crystal; space group; case; method; Li–Si distance (7th nearest Si among the neighbors of Li and of its original site) [angstrom]; radial force constant for the 7th shortest Li–Si contact (counting Si atoms neighbouring Li or its unrelaxed site) [eV/Å²]
4H-silicon carbide; P63mc, No. 186; Li substituting for C (LiC), 4H, Li_C(k), q = +1, Li atom relaxed off-site, akin to an Li_i–vacancy complex; r2SCAN; 3.53; 0.2